{"formula": "reaction Al(iPr-amd)(CH3)* → Al(iPr-amd)* + CH3* on Al/Co-terminated CoAl(110)", "case": "iPr-amd: N,N'-diisopropylacetamidinate", "xc": "RPBE//rev-vdW-DF2", "remark": "this method puts whole depositions too far uphill", "reaction energy (each species adsorbed separately) [eV]": -0.72}
{"formula": "H/Si(100)-(2×1) at one H per dimer atom", "case": "reaction PCl3 → PCl2* + Cl* (opening one of the surface's Si-Si bonds), 1.18 nm² supercell", "xc": "r²SCAN+rVV10", "remark": "not checked against measurements", "reaction energy (from the separated reactants to the adsorbed products, with the surface annealed) [eV]": -0.92}
{"formula": "NH* → H* + N* dissociation on Si-terminated RhSi(011) (MnP type, axes b < a < c)", "xc": "r²SCAN+rVV10//rev-vdW-DF2", "remark": "not checked against measurements", "reaction energy (each species adsorbed separately) [eV]": 0.65}
{"formula": "AlN glass", "case": "reaction Al-N + HCl → Al-Cl + H-N of one molecule with one Al-N bond, lowest of all such bonds tested", "xc": "rev-vdW-DF2 on r²SCAN+rVV10 geometries", "remark": "the same calculation in r2SCAN+rVV10 missed its lab check on reaction energies; a learned potential made the glass; the search is unsure in glasses with a metal; the attacked bond doesn't fully break", "reaction energy (from the free gas and the empty glass, negative if favourable) [eV]": -0.61}